At the MGGAC level, monoclinic Al$_2$S$_2$Se in No. 12 shows a directionally averaged hole effective mass (harmonic mean) of 0.715 m0.
According to r2SCAN+D3(BJ)-ATM, tetragonal La$_2$Si$_2$O$_7$ in No. 96 (remark: doubtful) has a directionally averaged hole effective mass (harmonic mean) of 2.282 m0.